rMS-RPBEl predicts that In$_3$Se$_4$ (Fd$\bar{3}$m) has a ΔE$_f$ of -0.4 eV/atom. rev-vdW-DF2 predicts that Sb$_3$AsP$_{12}$ (R3m) has a ΔE$_f$ of 0.2 eV/atom. r2SCAN meta-GGA gives MgGa$_{12}$ (Im$\bar{3}$) a ΔE$_f$ of 0.1 eV/atom. HSE06+D3(BJ) predicts that ordered HfSe$_{0.25}$S$_{0.75}$Te (Cm) (remark: doubtful: it includes the strain energy of another functional's geometry) has a ΔE$_f$ of -1.3 eV/atom. HSE06 hybrid DFT gives Mg4Pb4TeS3Se4 (No. 1) a ΔE$_f$ of -0.9 eV/atom. PET-OMat-S (machine-learned potential) gives ScTe3 (Cmcm) (remark: doubtful: it includes the strain energy of another functional's geometry) a ΔE$_f$ of -0.7 eV/atom. r2SCAN meta-GGA predicts that BaSrZnSeO$_6$ (F$\bar{4}$3m) has a ΔE$_f$ of -2.0 eV/atom. r2SCAN meta-GGA gives MnZn$_4$Ga$_8$ (Immm) a ΔE$_f$ of 0.0 eV/atom. r2SCAN-L gives Hf$_6$TiN$_7$ (R$\bar{3}$m) (remark: doubtful: it includes the strain energy of another functional's geometry) a ΔE$_f$ of -1.9 eV/atom. DFT-LDA gives Lu2W3O12 (C2/c) (remark: doubtful: it includes the strain energy of another functional's geometry) a ΔE$_f$ of -3.0 eV/atom. BEEF-vdW predicts that WMoVSe$_6$ (Cm) (remark: doubtful: it includes the strain energy of another functional's geometry) has a ΔE$_f$ of -0.6 eV/atom. DFT (PBEsol) gives Ni2ZnAl2 (P-3m1) a ΔE$_f$ of -0.4 eV/atom. PET-OMat-S (machine-learned potential) predicts that Mn4Al4SiGe3 (I4mm) has a ΔE$_f$ of -0.2 eV/atom. r2SCAN meta-GGA predicts that ScAgGa (Immm) has a ΔE$_f$ of -0.4 eV/atom. optB88-vdW gives Ba2TiSe4 (I4/mmm) (remark: doubtful: it includes the strain energy of another functional's geometry) a ΔE$_f$ of -1.7 eV/atom. HSE06 hybrid DFT predicts that ZrSe2 (Fd-3m) has a ΔE$_f$ of -1.6 eV/atom. r2SCAN+D3(BJ) gives In2SeS (Imm2) a ΔE$_f$ of -0.7 eV/atom. DFT-LDA predicts that Cs2Rb2RhO4 (Cm) (remark: doubtful: it includes the strain energy of another functional's geometry) has a ΔE$_f$ of -1.3 eV/atom. mBEEF predicts that MnCuGa (P-62m) (remark: doubtful: it includes the strain energy of another functional's geometry) has a ΔE$_f$ of -0.2 eV/atom. DFT (PBEsol) gives Ga$_2$S$_2$Te (I4$_1$md) a ΔE$_f$ of -0.6 eV/atom. DFT-LDA predicts that Ba$_2$Zn$_7$Al (P$\bar{4}$m2) (remark: doubtful: it includes the strain energy of another functional's geometry) has a ΔE$_f$ of -0.1 eV/atom. WC predicts that ordered Hf$_{0.2}$Zr$_{0.8}$N (I4/mmm) has a ΔE$_f$ of -2.0 eV/atom. DFT-LDA predicts that ordered Ga$_{0.8}$Al$_{0.2}$P$_{0.6}$Sb$_{0.4}$ (Cm) (remark: doubtful: it includes the strain energy of another functional's geometry) has a ΔE$_f$ of -0.3 eV/atom. HSE06 hybrid DFT gives Mn$_2$FePdNi$_2$ (P4mm) (remark: doubtful: it includes the strain energy of another functional's geometry) a ΔE$_f$ of -0.3 eV/atom. DFT-LDA gives RbSnSe2S (No. 2) (remark: doubtful: it includes the strain energy of another functional's geometry) a ΔE$_f$ of -0.7 eV/atom. HSE06 hybrid DFT predicts that Ti$_5$IrGa$_2$ (I4/mmm) (remark: doubtful: it includes the strain energy of another functional's geometry) has a ΔE$_f$ of -0.5 eV/atom. SevenNet-l3i5 (machine-learned potential) predicts that GeSi$_5$ (R32) has a ΔE$_f$ of 0.0 eV/atom. r2SCAN+D3(BJ) predicts that ZrGeSeTe$_3$ (Cmc2$_1$) has a ΔE$_f$ of -0.7 eV/atom. BEEF-vdW gives ZrNbIr$_{10}$ (C2/m) a ΔE$_f$ of -0.4 eV/atom. rMS-RPBEl gives Ag$_3$AuSn$_4$ (Cmce) (remark: doubtful: it includes the strain energy of another functional's geometry) a ΔE$_f$ of -0.1 eV/atom. HSE06 hybrid DFT gives AlB2N3 (P63/mcm) (remark: doubtful: it includes the strain energy of another functional's geometry) a ΔE$_f$ of -1.1 eV/atom. rVV10 predicts that Sn$_3$TeO$_4$Br$_2$ (Amm2) (remark: doubtful: it includes the strain energy of another functional's geometry) has a ΔE$_f$ of -1.3 eV/atom.